Computed values

Crystal, Space group, Functional, Result, expt.
Ag₂CdO₄, I4₁/a, r2SCAN shifted to the HSE06 gap, "refractive index perpendicular to the c axis at 589 nm 3.07; n (E ∥ c, λ = 589 nm) 3.47", -
NaLiY2Te4, P2/m, r2SCAN shifted to the HSE06 gap + spin-orbit coupling, "n(589 nm, E ⊥ ab) 2.85; refractive index n along [010] at λ = 589 nm 3.15; n (E ∥ a, λ = 589 nm) 3.15", -
Ba₂NiF₆, P3̄m1, r2SCAN+U shifted to the HSE06 gap, "refractive index perpendicular to the c axis at 589 nm 1.61; n (E ∥ c, λ = 589 nm) 1.60", -
Sr₂AlSbTe₅, Cmc2₁, r2SCAN+rVV10 shifted to the HSE06 gap, "n (E ∥ a, λ = 589 nm) 5.27; refractive index n along [010] at λ = 589 nm 3.93; n (E ∥ c, λ = 589 nm) 4.24", -
KPuCl₆, C2/m, r2SCAN+rVV10 shifted to the HSE06 gap, index of refraction at 589 nm approximately perpendicular to the bc-plane 1.93; index of refraction at 589 nm for light polarized 9° from the c-axis 2.24; refractive index n along [010] at λ = 589 nm 2.36, -
KTl₂F₈, C2/m, r2SCAN shifted to the HSE06 gap, refractive index n along [010] at λ = 589 nm 1.63; refractive index for 589 nm light polarised at an angle of 41° to the a-axis 1.64; index of refraction at 589 nm for light polarized 35° from the c-axis 1.90, -
LiAgNpO₅, C2/c, r2SCAN shifted to the HSE06 gap, "n (E ∥ c, λ = 589 nm) 1.33; refractive index n along [010] at λ = 589 nm 1.80; index of refraction for 589 nm light polarized perpendicular to the bc-plane 2.23", -
RbMn₄(PO₄)₃, Pnnm, r2SCAN+U shifted to the HSE06 gap, "n (E ∥ a, λ = 589 nm) 1.67; refractive index n along [010] at λ = 589 nm 1.66; n (E ∥ c, λ = 589 nm) 1.67", -
RbPuH₂Cl₈, P1̄, r2SCAN+rVV10 shifted to the HSE06 gap, refractive index for 589 nm light polarised at an angle of 48° to the a-axis 1.86; index of refraction at 589 nm for light polarized 33° from the c-axis 1.90; index of refraction at 49° to the b-axis for a wavelength of 589 nm 1.95, -
hilgardite-type Ba₂B₅O₉Cl, -, r2SCAN shifted to the HSE06 gap, "n (E ∥ a, λ = 589 nm) 1.66; refractive index n along [010] at λ = 589 nm 1.65; n (E ∥ c, λ = 589 nm) 1.66", -
C₆H₈N₂O₃S, P2₁/c, r2SCAN+rVV10 shifted to the HSE06 gap, refractive index n along [010] at λ = 589 nm 1.68; refractive index for 589 nm light polarised at an angle of 28° to the a-axis 1.74; index of refraction at 589 nm for light polarized 32° from the c-axis 2.00, -
K5SbO5, C2, r2SCAN shifted to the HSE06 gap, refractive index n along [010] at λ = 589 nm 1.67; refractive index for 589 nm light polarised at an angle of 20° to the a-axis 1.73; index of refraction at 589 nm for light polarized 41° from the c-axis 1.75, -
Gd₂OSe₂, Pnma, r2SCAN shifted to the HSE06 gap, "n (E ∥ a, λ = 589 nm) 2.53; refractive index n along [010] at λ = 589 nm 2.73; n (E ∥ c, λ = 589 nm) 2.75", -
K₂ThSb₂O₆, P3̄m1, r2SCAN+rVV10 shifted to the HSE06 gap, "refractive index perpendicular to the c axis at 589 nm 1.89; n (E ∥ c, λ = 589 nm) 1.80", -
Cs4AtCl3, Cmmm, r2SCAN+rVV10 shifted to the HSE06 gap, "n (E ∥ a, λ = 589 nm) 1.68; refractive index n along [010] at λ = 589 nm 1.67; n (E ∥ c, λ = 589 nm) 1.67", -
Na₃Sc₃PaSe₈, R3̄m, r2SCAN+rVV10 shifted to the HSE06 gap, "refractive index perpendicular to the c axis at 589 nm 2.43; n (E ∥ c, λ = 589 nm) 2.31", -
SrCoAsO₆, P312, r2SCAN+U shifted to the HSE06 gap, "refractive index perpendicular to the c axis at 589 nm 3.08; n (E ∥ c, λ = 589 nm) 2.43", -
K3Ca2NpSe6, C2/m, r2SCAN+rVV10 shifted to the HSE06 gap, refractive index for 589 nm light polarised at an angle of 16° to the a-axis 2.38; index of refraction at 589 nm for light polarized 34° from the c-axis 2.47; refractive index n along [010] at λ = 589 nm 3.29, -
HgMnTc₂O₈, P3̄m1, r2SCAN+U+rVV10 shifted to the HSE06 gap, "refractive index perpendicular to the c axis at 589 nm 3.22; n (E ∥ c, λ = 589 nm) 3.02", -
CaP6N12H4, Cmce, r2SCAN shifted to the HSE06 gap, "n (E ∥ a, λ = 589 nm) 1.92; refractive index n along [010] at λ = 589 nm 1.94; n (E ∥ c, λ = 589 nm) 1.91", -
Ca3Ga2Ge4O14, C2, r2SCAN shifted to the HSE06 gap, "refractive index n along [010] at λ = 589 nm 1.79; n (E ∥ a, λ = 589 nm) 1.79; n(589 nm, E ⊥ ab) 1.83", "Ca3Ga2Ge4O14 (P321): refractive index = 1.7996 (at 589 nm, middle principal value)"
RbAg₂PS₄, I4̄2m, r2SCAN shifted to the HSE06 gap, "refractive index perpendicular to the c axis at 589 nm 2.45; n (E ∥ c, λ = 589 nm) 2.31", -
Nd(OH)Se, P2₁/m, r2SCAN shifted to the HSE06 gap, "n(589 nm, E ⊥ ab) 2.20; refractive index n along [010] at λ = 589 nm 2.25; n (E ∥ a, λ = 589 nm) 2.54", -
Tl₂BiPuSe₄, P2/m, r2SCAN+rVV10 shifted to the HSE06 gap, refractive index for 589 nm light polarised at an angle of 51° to the a-axis 4.02; index of refraction at 589 nm for light polarized 33° from the c-axis 4.10; refractive index n along [010] at λ = 589 nm 4.15, -
KCdMnCl₆, C2/c, r2SCAN+U+rVV10 shifted to the HSE06 gap, refractive index for 589 nm light polarised at an angle of 25° to the a-axis 1.56; index of refraction at 589 nm for light polarized 29° from the c-axis 1.91; refractive index n along [010] at λ = 589 nm 2.04, -
C₁₃H₉CoNO₅, C2/c, r2SCAN+rVV10 shifted to the HSE06 gap, "n (E ∥ c, λ = 589 nm) 1.73; refractive index n along [010] at λ = 589 nm 1.76; index of refraction for 589 nm light polarized perpendicular to the bc-plane 1.86", -
YUCl₆, R3̄, r2SCAN+U shifted to the HSE06 gap, "refractive index perpendicular to the c axis at 589 nm 1.85; n (E ∥ c, λ = 589 nm) 1.87", -
C₁₄H₁₀O₂N₂Br₂, P1̄, r2SCAN+rVV10 shifted to the HSE06 gap, index of refraction at 17° to the b-axis for a wavelength of 589 nm 1.56; index of refraction at 589 nm approximately perpendicular to the bc-plane 2.03; index of refraction at 589 nm for light polarized 24° from the c-axis 2.79, -
Na₃PbIn₃O₈, R3̄m, r2SCAN shifted to the HSE06 gap, "refractive index perpendicular to the c axis at 589 nm 1.99; n (E ∥ c, λ = 589 nm) 1.88", -
Tb3GaO6, Cmc21, r2SCAN shifted to the HSE06 gap, "n (E ∥ a, λ = 589 nm) 1.94; refractive index n along [010] at λ = 589 nm 1.94; n (E ∥ c, λ = 589 nm) 1.97", -
anticotunnite Na₂S, -, r2SCAN shifted to the HSE06 gap, "n (E ∥ a, λ = 589 nm) 1.99; refractive index n along [010] at λ = 589 nm 1.98; n (E ∥ c, λ = 589 nm) 1.99", -
Rb₂CoO₃, Cmce, r2SCAN+U shifted to the HSE06 gap, "n (E ∥ a, λ = 589 nm) 1.99; refractive index n along [010] at λ = 589 nm 2.01; n (E ∥ c, λ = 589 nm) 2.04", -